Computed values

formula, functional, calculated band-gap energy [eV]
fluorite-type nickel disilicide, HISS, 0.00